Calculated properties

| Formula | Case | Theory | Remark | Result |
|---|---|---|---|---|
| low-cristobalite SiO$_2$(101) with 4.9 single silanol groups per square nanometre | reaction O-SiMe3* + Zr(NMe2)4 → O-Zr(NMe2)3* + SiMe3(NMe2) (inhibitor's displacement; following O-H* + SiMe3(NMe2) → O-SiMe3* + HNMe2; the grafted Si is bonded to one O of the surface), 1.63 nm² surface cell | r2SCAN+rVV10 | not checked against measurements; a barrierless path may exist; the saddle may be that of another motion | E$_a$ (relative to the adsorbed state) 1.80 eV; E$_{TS}$ − E(separated reactants) 0.77 eV |
| germanium (100)-(2×1) whose dimers each hold one SH and one hydrogen, with all SH on the same side of the row | etch step (*Ge)2(*GeH)Ge(SH) + H2O(g) → (*Ge)2(*GeH)Ge(OH) + H2S(g) (H2O replacing SH), site Ge starting with bonds to S at 2.26 Å and to Ge at 2.45, 2.46, 2.50 Å, 1.28 nm² cell | HSE06-D3(BJ)//r2SCAN+rVV10 | r2SCAN+rVV10 missed its lab check on barriers | activation energy E$_a$, referenced to the adsorbed state 1.25 eV; E$_{TS}$ − E$_{separated}$ reactants 0.84 eV; reverse activation barrier relative to the adsorbed products 0.56 eV |
| hydroxylated monoclinic ZrO2(001), with 7.5 bridging OH per nm² | reaction O-Ti(OiPr)3* + H2O → O-Ti(OH)(OiPr)2* + iPrOH (co-reactant's ligand exchange; following O-H* + Ti(OiPr)4 → O-Ti(OiPr)3* + iPrOH; the grafted Ti is bonded to two O and one OH of the surface), 1.07 nm² cell | rev-vdW-DF2//r2SCAN+rVV10 | r2SCAN+rVV10 missed its lab check on barriers; a lower path may exist; the barrier may be largely the molecule's release from another site | forward barrier from the adsorbed state 1.43 eV; barrier height measured from the separated reactants 0.58 eV; activation barrier for the reverse reaction, starting from the adsorbed products 1.18 eV |
| otherwise clean (110)-oriented GaAs surface | reaction PH3(g) + Cl* → PH2* + HCl(g) (exchange with a surface group; the molecule's H atom bonds to the surface group's Cl atom, and the rest of the molecule stays on the surface) at a surface Ga atom, co-adsorbed H on an adjacent As, slab supercell with 1.35 nm² surface area per side | r2SCAN+rVV10 | not checked against measurements; a lower path may exist; the barrier may be largely the molecule's release from another site | E$_a$ (relative to the adsorbed state) 1.69 eV; E$_{TS}$ − E(separated reactants) 0.63 eV; E$_a$,rev (from adsorbed products) 0.00 eV; overall kinetic barrier for reaction and desorption (largest cumulative climb between any state and a later one) 2.09 eV |
| β-phase Ga$_2$O$_3$(010) surface after hydroxylation, with areal densities of 5.8 nm⁻² for terminal OH and 5.8 nm⁻² for bridging OH | reaction O-ZnCl* + H2O → O-Zn(OH)* + HCl (co-reactant's ligand exchange; following O-H* + ZnCl2 → O-ZnCl* + HCl; the grafted Zn is bonded to one O and two OH of the surface), 1.37 nm² surface cell | RPBE//r2SCAN+rVV10 | r2SCAN+rVV10 missed its lab check on barriers; the barrier may be largely the molecule's release from another site; the reference surface relaxed to a lower form | E$_a$ (relative to the adsorbed state) 1.15 eV; E$_{TS}$ − E(separated reactants) 1.02 eV; E$_a$,rev (from adsorbed products) -0.01 eV; overall kinetic barrier for reaction and desorption (largest cumulative climb between any state and a later one) 1.17 eV |
| otherwise clean Si(001)-2×1, with its top layer of Ge | reaction AsH2* → AsH* + H* (decomposition of an adsorbed fragment; the group's H moves to a surface Ge atom that is two bonds from its site, and its As atom bonds to a surface Ge atom that is two bonds from its site) at the two atoms of one dimer (Ge-AsH2 and Ge-H), 2.36 nm² cell | rev-vdW-DF2//r2SCAN+rVV10 | r2SCAN+rVV10 missed its lab check on barriers; a bare dimer is flat rather than buckled in some state; a spin crossing wasn't calculated; a state with two lone dangling bonds may have a lower, spin-polarized form; its electronic state is in doubt | activation barrier 0.98 eV; barrier for the reverse reaction 0.67 eV |
| hydroxylated α-Al$_2$O$_3$(0001) with 15.3 bridging OH/nm² | reaction O-AlMeCl* + O3 → O-AlCl(CH2-OOOH)* (oxidant's insertion; following O-H* + AlMe2Cl → O-AlMeCl* + CH4; the grafted Al is bonded to one O and two OH of the surface), 1.37 nm² surface cell | r2SCAN+rVV10 | not checked against measurements; a barrierless path may exist; one determinant describes ozone poorly | E$_a$ (relative to the adsorbed state) 0.33 eV; E$_{TS}$ − E(separated reactants) -0.20 eV; barrier for the reverse reaction 2.10 eV; E$_a$,overall (largest energy increase from any state to a later one) 0.33 eV |
| clean monoclinic HfO$_2$($\bar{1}$11) | reaction SiH2(NEt2)2 → SiH2(NEt2)* + NEt2* (dissociative adsorption), 1.31 nm² surface cell | HSE06-D3(BJ)//r2SCAN+rVV10 | r2SCAN+rVV10 missed its lab check on barriers; a higher saddle may lie on the way | E$_a$ (relative to the adsorbed state) 0.13 eV; E$_{TS}$ − E(separated reactants) -2.00 eV; barrier for the reverse reaction 0.03 eV; E$_a$,overall (largest energy increase from any state to a later one) 0.13 eV |
| Si(001)-(2×1):H at an in-plane strain of +1.5% | reaction H* + H* → H2(g) (recombinative desorption; both atoms leave one Si atom) with both atoms from the first of two neighbouring top atoms that aren't dimerised (SiH-H and SiH-H), 2.44 nm² surface cell | ωB97M-V//r2SCAN+rVV10 with a CCSD(T) cluster correction | r2SCAN+rVV10 missed its lab check on barriers | E$_a$, largest rise from a local minimum to a saddle point 2.12 eV; reverse activation barrier, largest minimum-to-saddle rise 0.01 eV |
| β-Si$_3$N$_4$ (0001) surface with OH and NH densities of 6.0 and 6.0 nm⁻², respectively | reaction O-H* + ZnEt2 → O-ZnEt* + C2H6 (first ligand exchange), 1.50 nm² surface cell | rev-vdW-DF2//r2SCAN+rVV10 | r2SCAN+rVV10 missed its lab check on barriers | E$_a$ (relative to the adsorbed state) 0.71 eV; E$_{TS}$ − E(separated reactants) 0.26 eV; E$_a$,rev (from adsorbed products) 1.73 eV; overall kinetic barrier for reaction and desorption (largest cumulative climb between any state and a later one) 0.71 eV |
| 2×1-reconstructed 3C-SiC(001) surface, otherwise fully H-terminated | reaction SiH2Cl2(g) → SiH2Cl* + Cl* (dissociative adsorption) at the two atoms of one dimer (bare Si and bare Si), 1.52 nm² surface cell | r2SCAN+rVV10 | this method missed its lab check on barriers; no saddle was found; the barrier from the intact adsorbed state is unknown | activation barrier from the start of the path 0.00 eV |
| ZnF$_2$ (110) | ligand transfer F* + NbCl5 → Cl* + NbFCl4, which hands Cl to a top Zn atom (originally bonded to 5 F), 1.65 nm² surface cell | r2SCAN+rVV10 | this method missed its lab check on barriers; a higher saddle may lie on the way; a lower path may exist; the saddle may be that of another motion | activation energy E$_a$, referenced to the adsorbed state 0.68 eV; E$_{TS}$ − E$_{separated}$ reactants -1.06 eV; reverse activation barrier relative to the adsorbed products 0.76 eV |
| clean Pt(111) | reaction NH2* → NH* + H* (ligand's decomposition on a metal; following NH3 → NH2* + H), 1.07 nm² surface cell | r2SCAN+rVV10 | not checked against measurements; its electronic state is in doubt | activation barrier 1.19 eV; barrier for the reverse reaction 1.06 eV |
| otherwise clean Ge(001)-(2×1) surface | reaction F* + H* → HF(g) (recombinative desorption) at facing atoms of two dimer rows (Ge-F and Sn-H), 2.56 nm² surface cell | r2SCAN+rVV10 | this method missed its lab check on barriers | activation barrier 1.45 eV; E$_a$,rev (from adsorbed products) 0.80 eV |
| amorphous Si2N2O with 1.7 NH2, 3.4 OH and 3.4 NH per nm² | reaction NH2* + MeOH → OMe* + NH3 (surface group's replacement), 1.18 nm² cell | rev-vdW-DF2//r2SCAN+rVV10 | not checked against measurements; a more strongly bound state lies off this path; its edge-sharing tetrahedra may be unusually reactive; one patch of a glass that a learned potential made; the gas binds more strongly elsewhere, from where a barrier would be higher | forward barrier from the adsorbed state 1.07 eV |
| amorphous SiO$_2$ (OH/Si = 1/6, modeled as Si$_{36}$O$_{75}$H$_6$) | reaction Si-O + CH3OH → Si-OCH3 + H-O of one molecule with one Si-O bond, for one representative 1.64 Å Si–O bond, attacked Si coordinated by 4 O, leaving O by 2 Si, Si–O–Si angle 132° | r2SCAN on r2SCAN+rVV10 geometries | barely checked against measurements; the glass is a bond-switching model; probably about 0.2 eV too low, to judge by coupled cluster on molecules; leaves out any barrier to the bond's final parting | ΔE‡ relative to the molecule's lowest minimum beside the bond 2.06 eV |